Calculated properties

| Compound | Space group | Functional | Valence band DOS mass [m_e] | Nv at room temperature [per cm³] | Valence-band separation Ev1 − Ev2 within the VBM spin channel [eV] |
|---|---|---|---|---|---|
| PuO4H2 | C2/m, #12 | r2SCAN+rVV10 | 11 | 8.7e+20 | 0.03 |